Calculated properties

Task: estimate the MACE-MPA-0 (machine-learned potential) result for Rb3Cl2Br in P-6m2.
Answer: volume 39 Å³ per atom